With EAM (force field), we obtain for tetragonal Al₅CuMoW in P4/mmm an elastic stiffness coefficient c44 of 42.34 GPa. With PBE, we obtain for a sheet of Bi2Br3I3 (+4.8% uniaxial strain in its plane, at right angles to a shortest lattice vector) (remark: doubtful) an EA of 4.2 eV. With GW (G0W0@PBE), we obtain for trigonal ordered GaTe₀.₂₅Se₀.₇₅ in P3m1 ((0001)-plane biaxial strain: -3%) a calculated direct gap E_g,dir of 1.575 eV. With PBEsol, we obtain for Ru2FeSn in Fm-3m (-2.4% biaxial strain in the (001) plane) a calculated E_gap of 0.0 eV.